- 8-formula-unit SrTiO3 perovskite supercell with 6 Ca substituted for Sr and 6 Zr for Ti, SG P1, 1 SQS cell, unstressed: HSE06 on r2SCAN+rVV10 geometries (remark: not checked against measurements) calculated VBM–CBM gap 4.86 eV
- the reaction Cu(hfac)(cod)* → Cu(hfac)* + cod* on Al-terminated θ-CuAl2(001) precovered with 21.9 Cu per nm², 1.83 nm² cell, cod: 1,5-cyclooctadiene, hfac: hexafluoroacetylacetonate: rev-vdW-DF2 (remark: this method missed its lab check on clean surfaces' barriers; the barrier may be far too high, as the path may not begin at the reactant's lowest pose; counts from the reactant's rearranged layer; the top may be too high, as its layer is in a higher form than the reactant's; the layer is metastable; only an estimate, as no saddle converged; it binds differently on the clean surface) change in apparent activation energy relative to the clean surface, both measured from the gas phase 0.68 eV
- H2* → 2 H* on acac-precovered Ir(211) (2.2 acac/nm²), 1.82 nm² cell, acac: acetylacetonate: rev-vdW-DF2 (remark: this method missed its lab check on clean surfaces' barriers; the saddle is mainly another motion than the bond's breaking) reverse barrier height, Eb,rev, from products at infinite separation on the surface 1.03 eV, apparent activation barrier, referenced to the gas-phase reactant 0.09 eV
- gas-phase ligand exchange Ru(CH3)Cp(CO)2 + Zn(C2H5)2 → Ru(C2H5)Cp(CO)2 + Zn(C2H5)(CH3): PW6B95-D3(BJ)//ωB97X-D3(BJ) (remark: not checked against measurements; DFT didn't confirm the whole path; a lower saddle may exist; part of the path wasn't followed, so the barrier may be higher) enthalpy barrier at 298 K for the singlet channel relative to the free reactants 138.5 kJ/mol
- ZrO2:(Ta,N) in the polar Pca2₁ phase, 6.25% cation-site Ta and 3.12% anion-site N, mechanically free, single SQS configuration Zr30Ta2O62N2, uniform polarization flip, spacer layers turn polar and polar layers turn into spacers: HSE06 on r2SCAN+rVV10 geometries (remark: the band's highest image may be no saddle; another path to the same state is lower) calculated VBM–CBM gap (at the transition state) 5.21 eV
- nickel disilicide (space group Fm-3m), C(i) migration, CH4 and H2 partial pressures of 1 bar each, dilute-solution approximation, compound formation neglected: RPBE + harmonic transition-state theory on rescaled r2SCAN geometries and vibrations (remark: not checked against measurements) log10 permeability in atoms/(m·s) at 100 °C -35.1, log10 permeability in atoms/(m·s) at 400 °C -6.9, log10 permeability in atoms/(m·s) at 800 °C 6.4
- SiI adsorbed on the Si-terminated Mo3Si(110) surface precovered with 17.7 Si atoms/nm², slab cell with a surface area of 1.35 nm²: r2SCAN+rVV10//rev-vdW-DF2 (remark: the same calculation in rev-vdW-DF2 missed its lab check on clean surfaces; the surface itself rearranges; the search may have missed a lower arrangement of the layer) formation energy relative to SiH4(g), HI(g) and H2(g) -1.68 eV, adsorption energy relative to that on the clean surface (positive = destabilized) -0.06 eV
- In2O3 (Ia-3) with Re on 3.12% of the In sites (9.5×10²⁰ cm⁻³), periodic array of neutral dopants, site beside 6 O, at the undoped r2SCAN lattice, site symmetry -3, no spin-orbit coupling: r²SCAN (remark: the same calculation in HSE06 missed its lab check) calculated Δ(EC − EV) on doping for the host-like band edges 0.085 eV
- clean wurtzite ZnO(10-10), C atom (in CH3Al; bonded to 3 H and Al) of the adsorbed product of the step AlMe2* → AlMe* + Me* (earlier: AlMe3 monomer dissociates at its bond to Me), adsorbed at a surface density of 0.75 × 10¹⁴ per cm²: r2SCAN ΔSCF on r2SCAN+rVV10 geometries (remark: not checked against measurements; the product may have lower forms) C 1s core-electron binding energy shift (ΔCEBE) relative to C attached to 3 H and Al in an isolated Al(CH3)3 molecule -0.62 eV, initial-state shift ΔE_init(C 1s) relative to C bonded to 3 H and Al in a free AlMe3 molecule 0.78 eV, relaxation part of the C 1s core-level binding-energy shift relative to C with 3 H and Al neighbors in isolated gas-phase trimethylaluminum -1.40 eV
- amorphous gallium-zinc oxide (1:5 Ga:Zn), O atom (bonded to 4 Zn; 3.52 Å from the defect) at interstitial H (charge -1; as a hydroxyl; nearest metals Zn at 2.3 Å, Zn at 2.3 Å, Zn at 2.4 Å, Zn at 2.6 Å and Zn at 2.9 Å): r²SCAN (remark: not checked against measurements; a learned potential made the glass; it may ionize in a larger cell; metals trap two of the electrons, and in HSE06 such forms are almost never as stable as charge +1; includes a lasting rearrangement of the glass; without the cell's charged background, about 0.2 eV higher per unit of positive charge; with the core hole its sign may differ) initial-state O 1s core-level binding energy shift relative to the O average in the defect-free film -0.18 eV, O 1s binding energy shift in the initial-state approximation, relative to the same atom without the defect -0.21 eV
- rhombohedral LaAlO3 (space group R-3c), interstitial Cu: HSE06 (remark: a lower state may be missing; less sure for a partly filled d or f shell; r2SCAN misplaces the host's 4f levels; the host's gap may be too narrow; a less sure level; this method missed its lab check) (1+/0) donor level above the valence band 5.11 eV, (1+/0) donor level below the conduction band 0.37 eV
- SiH4 adsorbate on tetragonal WSi2(112) (Si termination) precovered with N(CH3)2 at 4.0 nm⁻², slab cell with a surface area of 1.24 nm²: optB88-vdW//rev-vdW-DF2 (remark: the same calculation in rev-vdW-DF2 missed its lab check on clean surfaces) adsorption energy (negative values indicate binding) -0.32 eV, adsorption energy relative to that on the clean surface (positive = destabilized) -0.05 eV